Calculations on InNbTi [P63/mmc, No. 194] with DFT (r2SCAN) yield a lightness (L*) of 80, a CIE a* of -2, a CIELAB yellow-blue coordinate b* of 5 and a metric chroma C*ab of 5.